Relaxed structures from a DFT study of Zn on Al's site at the Al core of the 30° Shockley partial in AlAs (F-43m)

They can include metastable forms and reference structures, such as a clean host or a free molecule. Learned potentials proposed many of the starting structures, and made any amorphous part.

The defect in the dipole's cell (Al287As288Zn, charge -1), relaxed in r2SCAN:
576
Lattice="21.4726 -19.6914 0.9582 20.3661 19.6914 -0.876 0 0 16.0645" pbc="T T T"
As 12.512 9.411 -0.378
Al 14.848 10.222 -0.257
Al 28.776 10.253 -0.306
As 17.217 6.139 -0.208
As 24.191 6.137 -0.168
Al 19.538 6.953 -0.171
Al 26.499 6.962 -0.223
As 19.516 9.412 -0.188
As 26.471 9.413 -0.228
Al 21.837 10.232 -0.179
As 14.873 12.689 -0.235
Al 17.207 13.506 -0.158
Al 24.161 13.516 -0.172
As 21.951 2.858 -0.088
Al 24.255 3.682 -0.109
As 21.843 12.69 -0.147
As 17.266 15.968 -0.072
As 24.193 15.972 -0.096
Al 15.184 0.398 0.024
Al 22.084 0.403 0.039
Al 19.603 16.803 -0.043
As 12.924 -0.442 0.06
Al 26.914 -2.868 0.237
Al 12.98 -2.897 0.257
As 29.342 -6.957 0.386
As 31.696 -3.601 0.382
Al 10.745 -6.251 0.464
Al 31.669 -6.092 0.477
As 10.738 -3.843 0.471
As 8.409 -7.002 0.603
Al 6.141 -2.871 0.731
Al 34.067 -2.86 0.784
As 6.212 -0.409 0.911
Al 3.956 0.425 0.963
As 34.321 -0.429 1.103
As 41.245 -0.424 1.069
Al 38.959 0.413 1.12
As 4.237 2.881 1.208
Al 6.609 3.662 1.289
Al 34.57 3.784 1.441
As 6.656 6.135 1.377
As 34.603 6.221 1.499
Al 9.003 6.92 1.546
Zn 32.268 0.662 1.559
As 32.28 3.034 1.649
Al 11.345 10.252 1.607
As 11.431 2.806 1.655
As 13.705 6.129 1.704
Al 29.96 7.013 1.665
As 29.945 9.453 1.684
Al 13.75 3.661 1.776
Al 27.708 3.702 1.827
As 20.709 6.136 1.844
As 27.665 6.155 1.781
Al 16.033 6.947 1.787
Al 23.023 6.955 1.837
As 16.022 9.411 1.763
As 22.995 9.41 1.825
Al 18.35 10.227 1.818
Al 25.31 10.23 1.787
As 18.366 12.688 1.85
As 25.305 12.681 1.82
As 18.462 2.862 1.888
As 25.418 2.859 1.906
Al 20.773 3.679 1.906
Al 20.692 13.511 1.871
Al 23.067 16.808 1.935
As 9.536 -0.6 2.015
Al 11.716 0.368 2.031
Al 18.614 0.407 2.039
Al 25.575 0.404 2.03
As 20.741 15.97 1.953
As 16.323 -0.417 2.065
As 23.272 -0.42 2.054
As 30.203 -0.406 2.062
As 18.757 -16.816 2.194
Al 21.078 -15.985 2.164
As 21.145 -13.524 2.242
Al 21.143 -6.145 2.248
As 21.087 -3.688 2.18
Al 16.432 -2.872 2.193
Al 23.401 -2.875 2.188
Al 16.546 -12.672 2.295
Al 23.472 -12.707 2.255
As 16.54 -10.223 2.324
As 23.494 -10.244 2.281
Al 18.854 -9.412 2.28
Al 25.823 -9.435 2.329
As 18.829 -6.958 2.262
As 25.816 -6.97 2.3
Al 14.183 -6.156 2.332
As 14.139 -3.704 2.272
As 28.111 -3.691 2.281
Al 30.434 -2.837 2.327
Al 28.144 -6.154 2.37
As 30.495 -10.286 2.466
Al 11.902 -9.447 2.451
As 11.891 -7.013 2.474
As 32.835 -6.955 2.516
Al 9.565 -2.962 2.456
Al 7.249 -6.188 2.626
Al 35.179 -6.172 2.723
As 7.256 -3.751 2.699
As 35.228 -3.705 2.803
Al 37.582 -2.89 2.899
Al 7.522 0.383 2.903
As 2.823 -0.418 2.966
Al 0.543 0.419 3.021
As 37.766 -0.426 3.106
Al 35.487 0.44 3.11
As 7.806 2.828 3.299
As 35.672 2.889 3.418
Al 33.44 7.006 3.527
Al 10.183 3.58 3.599
Al 31.104 3.804 3.638
As 10.18 6.073 3.583
As 12.513 9.412 3.639
As 31.115 6.236 3.67
Al 12.508 6.929 3.689
Al 28.781 10.258 3.704
As 14.954 2.853 3.821
As 28.855 2.89 3.848
As 17.215 6.135 3.809
As 24.191 6.139 3.845
Al 19.537 6.95 3.846
Al 26.497 6.97 3.791
As 19.517 9.41 3.828
As 26.473 9.421 3.786
Al 14.846 10.227 3.76
Al 21.838 10.23 3.837
As 14.869 12.697 3.784
Al 24.168 13.516 3.844
As 21.947 2.859 3.925
Al 17.274 3.674 3.877
Al 24.248 3.684 3.903
As 21.848 12.689 3.869
Al 17.205 13.508 3.858
As 17.258 15.971 3.944
As 24.209 15.974 3.919
Al 22.089 0.404 4.041
Al 28.993 0.441 3.993
Al 19.595 16.803 3.972
As 12.835 -0.435 4.103
As 19.795 -0.417 4.051
As 26.717 -0.423 4.076
Al 15.126 0.398 4.05
As 22.218 -16.81 4.165
Al 17.62 -15.98 4.216
Al 24.558 -15.988 4.18
As 17.606 -3.693 4.203
As 24.583 -3.695 4.219
Al 19.909 -2.872 4.176
As 17.674 -13.52 4.291
As 24.627 -13.524 4.264
Al 19.993 -12.7 4.258
Al 26.967 -12.722 4.334
As 26.994 -10.252 4.349
As 20.006 -10.24 4.286
Al 15.376 -9.418 4.343
Al 22.328 -9.425 4.286
As 15.353 -6.969 4.331
As 22.311 -6.965 4.265
Al 24.635 -6.156 4.293
Al 17.66 -6.147 4.27
Al 12.963 -2.887 4.275
Al 26.904 -2.879 4.255
As 13.069 -10.249 4.437
As 29.337 -6.962 4.404
As 31.681 -3.62 4.403
Al 29.33 -9.443 4.453
Al 10.719 -6.177 4.481
Al 31.667 -6.113 4.497
As 10.683 -3.734 4.488
As 8.406 -6.993 4.616
Al 6.167 -2.884 4.744
Al 34.042 -2.889 4.804
As 6.315 -0.422 4.894
Al 4.03 0.416 4.963
As 34.299 -0.417 5.124
As 41.199 -0.422 5.086
Al 38.909 0.418 5.138
As 4.252 2.876 5.22
Al 6.617 3.665 5.296
As 6.66 6.137 5.388
Al 34.594 3.766 5.462
As 34.591 6.204 5.521
Al 32.234 0.669 5.621
Al 9.007 6.92 5.562
Al 11.346 10.25 5.625
As 11.413 2.8 5.674
As 32.26 3.048 5.665
As 13.701 6.122 5.722
Al 29.947 7.025 5.688
As 29.941 9.461 5.698
Al 13.741 3.65 5.797
Al 27.688 3.711 5.849
As 27.655 6.161 5.797
Al 16.03 6.943 5.803
As 16.021 9.408 5.776
As 22.996 9.408 5.842
Al 18.35 10.225 5.832
Al 25.31 10.228 5.806
As 25.304 12.678 5.839
As 18.466 2.861 5.904
As 25.403 2.862 5.921
Al 20.777 3.678 5.924
As 20.711 6.135 5.861
Al 23.025 6.953 5.854
As 18.368 12.687 5.862
Al 20.694 13.511 5.884
Al 23.07 16.811 5.944
Al 18.623 0.406 6.042
As 20.745 15.97 5.961
As 16.335 -0.42 6.055
As 23.238 -0.425 6.07
As 30.16 -0.419 6.063
Al 11.642 0.366 6.101
Al 25.526 0.407 6.052
As 18.743 -16.814 6.213
Al 21.07 -15.985 6.182
As 21.079 -3.693 6.198
Al 16.433 -2.874 6.202
Al 23.391 -2.88 6.206
As 21.14 -13.524 6.259
Al 16.538 -12.682 6.314
Al 23.468 -12.705 6.272
As 16.534 -10.231 6.343
As 23.492 -10.242 6.298
Al 18.848 -9.418 6.298
Al 25.823 -9.435 6.347
As 18.824 -6.963 6.281
As 25.816 -6.969 6.317
Al 14.185 -6.159 6.342
Al 21.138 -6.15 6.266
As 14.14 -3.709 6.276
As 28.109 -3.684 6.303
Al 28.145 -6.154 6.39
Al 30.445 -2.874 6.366
As 30.496 -10.287 6.483
Al 11.9 -9.448 6.452
As 11.89 -7.014 6.456
As 32.835 -6.957 6.537
Al 7.249 -6.192 6.647
Al 9.561 -2.971 6.562
Al 35.175 -6.159 6.741
As 7.25 -3.755 6.73
As 35.214 -3.685 6.832
Al 37.575 -2.887 6.916
As 9.588 -0.591 6.916
As 2.836 -0.415 6.947
Al 0.552 0.419 7.008
Al 7.421 0.403 6.969
As 37.721 -0.421 7.127
Al 35.433 0.447 7.237
As 7.786 2.842 7.318
As 35.656 2.895 7.46
Al 10.175 3.576 7.622
As 10.176 6.071 7.602
Al 33.432 7.008 7.554
Al 31.083 3.799 7.712
As 31.108 6.233 7.677
Al 12.505 6.928 7.706
As 12.513 9.411 7.656
Al 28.775 10.254 7.723
As 14.964 2.852 7.836
As 17.219 6.137 7.824
Al 26.495 6.964 7.817
As 19.518 9.411 7.844
As 26.47 9.414 7.806
Al 14.847 10.226 7.772
As 14.873 12.696 7.791
As 21.948 2.857 7.946
As 28.834 2.89 7.857
Al 17.278 3.678 7.892
Al 24.251 3.682 7.931
As 24.189 6.137 7.865
Al 19.54 6.951 7.862
Al 21.838 10.23 7.853
As 21.844 12.688 7.885
Al 17.209 13.507 7.87
Al 24.163 13.515 7.86
As 24.195 15.971 7.935
Al 28.954 0.446 8.028
As 17.267 15.97 7.951
Al 19.604 16.804 7.982
As 12.927 -0.442 8.092
As 19.779 -0.417 8.074
As 26.686 -0.424 8.069
Al 15.187 0.397 8.057
Al 22.078 0.401 8.069
As 22.221 -16.811 8.175
Al 17.61 -15.981 8.239
Al 24.562 -15.989 8.19
As 17.598 -3.691 8.221
As 24.577 -3.698 8.234
Al 19.902 -2.873 8.194
As 17.669 -13.522 8.31
As 24.628 -13.526 8.276
Al 19.989 -12.702 8.275
Al 26.97 -12.727 8.349
As 20.004 -10.243 8.302
Al 22.325 -9.428 8.303
As 15.346 -6.968 8.349
As 22.309 -6.968 8.281
Al 24.631 -6.158 8.311
Al 17.654 -6.146 8.288
Al 12.981 -2.897 8.289
Al 26.895 -2.876 8.278
As 26.995 -10.255 8.365
Al 15.37 -9.418 8.361
As 29.338 -6.962 8.422
As 31.689 -3.618 8.434
As 13.059 -10.24 8.452
Al 29.33 -9.443 8.469
Al 10.745 -6.252 8.496
Al 31.668 -6.109 8.517
As 10.739 -3.844 8.503
As 8.409 -7.002 8.633
Al 6.142 -2.872 8.762
Al 34.045 -2.825 8.844
As 6.214 -0.409 8.941
Al 3.959 0.426 8.991
As 41.231 -0.421 9.083
Al 38.94 0.415 9.131
As 34.178 -0.367 9.198
As 4.239 2.881 9.239
Al 6.61 3.662 9.321
As 6.657 6.135 9.41
Al 34.54 3.761 9.503
As 34.588 6.202 9.541
Al 9.004 6.921 9.579
Al 11.346 10.252 9.642
As 11.432 2.806 9.687
As 32.232 3.026 9.677
As 13.706 6.129 9.737
Al 29.949 7.025 9.706
As 29.941 9.462 9.714
Al 13.751 3.66 9.809
As 27.661 6.151 9.817
Al 16.034 6.947 9.817
As 16.023 9.411 9.791
Al 18.35 10.227 9.848
Al 25.31 10.23 9.823
As 18.464 2.862 9.922
As 25.417 2.86 9.945
Al 20.775 3.678 9.943
Al 27.711 3.696 9.895
As 20.711 6.135 9.878
Al 23.025 6.953 9.874
As 22.996 9.409 9.859
As 18.367 12.689 9.878
As 25.304 12.681 9.854
Al 20.692 13.512 9.901
As 9.537 -0.6 10.05
As 30.072 -0.435 10.009
As 20.741 15.972 9.98
Al 23.067 16.809 9.964
As 16.326 -0.417 10.099
As 23.251 -0.424 10.09
Al 11.718 0.368 10.063
Al 18.617 0.407 10.074
Al 25.546 0.405 10.08
As 18.749 -16.816 10.224
Al 21.072 -15.986 10.193
As 21.08 -3.693 10.213
Al 16.433 -2.872 10.226
Al 23.393 -2.879 10.225
As 21.141 -13.525 10.273
Al 16.532 -12.683 10.333
Al 23.469 -12.709 10.287
As 23.49 -10.247 10.314
Al 18.847 -9.418 10.314
As 18.824 -6.963 10.295
As 25.81 -6.975 10.333
Al 21.138 -6.149 10.282
As 14.14 -3.704 10.305
As 28.092 -3.698 10.319
Al 32.202 0.675 10.347
As 16.534 -10.231 10.358
Al 25.82 -9.438 10.362
Al 14.183 -6.156 10.365
Al 28.137 -6.16 10.407
Al 30.411 -2.846 10.365
As 30.496 -10.285 10.499
Al 11.901 -9.447 10.485
As 11.891 -7.012 10.506
Al 9.565 -2.964 10.489
As 32.84 -6.955 10.553
Al 7.249 -6.188 10.658
Al 35.183 -6.165 10.749
As 7.256 -3.751 10.731
As 35.238 -3.699 10.828
Al 37.594 -2.888 10.926
Al 7.521 0.382 10.935
As 2.822 -0.418 10.989
Al 0.543 0.42 11.037
As 37.802 -0.431 11.122
Al 35.509 0.383 11.198
As 7.806 2.828 11.331
As 35.663 2.858 11.459
Al 10.183 3.58 11.631
As 10.18 6.073 11.616
Al 33.435 7.01 11.571
Al 31.142 3.834 11.728
As 31.106 6.263 11.702
Al 12.508 6.929 11.722
As 12.514 9.411 11.672
Al 28.78 10.26 11.74
As 17.215 6.136 11.841
Al 26.501 6.967 11.831
As 26.474 9.419 11.821
Al 14.848 10.225 11.787
As 14.872 12.692 11.807
As 14.955 2.853 11.853
As 28.892 2.863 11.882
Al 17.274 3.675 11.91
Al 24.255 3.682 11.947
As 24.193 6.138 11.882
Al 19.537 6.951 11.878
As 19.517 9.411 11.86
Al 21.838 10.232 11.87
As 21.846 12.691 11.901
Al 17.206 13.507 11.889
Al 24.166 13.518 11.876
As 21.952 2.859 11.962
As 17.264 15.968 11.974
As 24.206 15.976 11.951
Al 19.599 16.804 12.001
As 12.836 -0.435 12.135
As 19.797 -0.417 12.09
As 26.7 -0.423 12.11
Al 15.128 0.398 12.083
Al 22.093 0.404 12.088
Al 28.998 0.389 12.061
As 22.218 -16.81 12.192
Al 17.601 -15.988 12.248
Al 24.557 -15.987 12.209
As 17.606 -3.692 12.237
Al 19.909 -2.872 12.211
As 17.671 -13.526 12.324
As 24.628 -13.524 12.295
Al 19.989 -12.703 12.29
As 20.004 -10.243 12.318
Al 22.325 -9.427 12.319
As 22.309 -6.968 12.298
Al 24.632 -6.157 12.327
Al 17.661 -6.146 12.304
As 24.577 -3.699 12.253
Al 12.964 -2.887 12.308
Al 26.896 -2.873 12.297
Al 26.968 -12.72 12.366
As 26.997 -10.249 12.381
Al 15.377 -9.416 12.377
As 15.354 -6.967 12.363
As 29.345 -6.954 12.435
As 31.705 -3.593 12.428
As 13.071 -10.245 12.47
Al 29.333 -9.437 12.485
Al 10.719 -6.177 12.514
Al 31.673 -6.089 12.526
As 10.683 -3.733 12.52
As 8.405 -6.991 12.649
Al 6.165 -2.884 12.777
Al 34.087 -2.858 12.842
As 6.31 -0.422 12.925
Al 32.288 0.673 12.947
Al 4.024 0.416 12.994
As 41.226 -0.423 13.11
As 34.431 -0.445 13.24
Al 38.943 0.417 13.159
As 4.25 2.876 13.251
Al 6.616 3.665 13.328
As 6.659 6.137 13.42
Al 34.574 3.762 13.496
As 34.601 6.205 13.552
Al 9.006 6.921 13.593
As 11.412 2.8 13.706
As 32.287 3.006 13.703
Al 29.95 7.032 13.726
As 29.94 9.468 13.735
Al 11.345 10.256 13.656
Al 13.74 3.651 13.829
As 13.7 6.122 13.755
As 27.664 6.149 13.83
Al 16.029 6.944 13.834
As 16.02 9.409 13.808
Al 25.31 10.23 13.838
As 18.466 2.863 13.937
Al 27.723 3.69 13.878
As 20.711 6.136 13.893
Al 23.026 6.954 13.887
As 22.996 9.409 13.874
Al 18.348 10.226 13.865
As 18.366 12.688 13.896
As 25.303 12.68 13.872
Al 20.692 13.512 13.917
As 25.424 2.86 13.959
Al 20.777 3.679 13.957
As 20.742 15.972 13.996
Al 23.068 16.812 13.978
As 16.335 -0.419 14.089
As 23.257 -0.421 14.116
As 30.298 -0.356 14.062
Al 11.641 0.366 14.132
Al 18.623 0.408 14.077
Al 25.554 0.405 14.104
As 18.748 -16.813 14.238
Al 21.07 -15.983 14.21
As 21.082 -3.69 14.232
Al 16.434 -2.873 14.235
Al 23.395 -2.876 14.242
As 21.144 -13.522 14.289
Al 16.54 -12.678 14.346
Al 23.471 -12.702 14.303
As 23.495 -10.239 14.329
Al 18.851 -9.414 14.331
As 18.827 -6.96 14.314
As 25.823 -6.963 14.348
Al 21.141 -6.147 14.299
As 14.141 -3.707 14.309
As 28.129 -3.67 14.328
As 16.538 -10.227 14.376
Al 25.826 -9.429 14.378
Al 14.186 -6.157 14.374
Al 28.152 -6.139 14.418
Al 30.455 -2.798 14.369
As 30.496 -10.286 14.514
Al 11.9 -9.444 14.485
As 11.891 -7.01 14.489
As 32.836 -6.951 14.565
Al 9.56 -2.971 14.594
Al 7.248 -6.192 14.681
Al 35.183 -6.177 14.77
As 7.249 -3.755 14.763
As 35.24 -3.718 14.854
Al 37.589 -2.887 14.949
As 9.585 -0.591 14.94
As 2.837 -0.414 14.983
Al 0.553 0.419 15.046
Al 7.418 0.403 15.001
As 37.815 -0.429 15.162
Al 35.542 0.433 15.247
As 7.784 2.842 15.35
As 35.681 2.892 15.48
As 10.175 6.071 15.634
Al 33.437 7.015 15.575
Al 10.173 3.576 15.654
Al 31.135 3.787 15.723
As 31.119 6.227 15.705
Al 12.504 6.929 15.737
As 14.962 2.853 15.868
As 28.876 2.883 15.895
Al 17.276 3.679 15.924
As 19.784 -0.415 16.108
As 26.77 -0.413 16.109
Al 29.076 0.434 16.055
As 22.22 -16.81 16.206
Al 24.561 -15.989 16.222
Al 19.905 -2.87 16.227
Al 17.62 -15.978 16.268
As 17.68 -13.517 16.34
As 24.629 -13.524 16.308
Al 19.996 -12.698 16.306
As 20.011 -10.238 16.334
Al 22.331 -9.422 16.335
As 22.316 -6.962 16.313
Al 24.639 -6.151 16.341
Al 17.657 -6.143 16.32
As 17.6 -3.689 16.253
As 24.592 -3.69 16.266
Al 26.97 -12.725 16.38
As 26.997 -10.253 16.397
Al 15.373 -9.414 16.391
As 15.348 -6.964 16.381
As 13.062 -10.234 16.483
Al 29.332 -9.438 16.499
